Calculated properties

* Na2Mg2Si2O7 in P-31m: DFT-PBEsol (remark: doubtful) direction-averaged hole mass mh (harmonic mean) 1.688 m0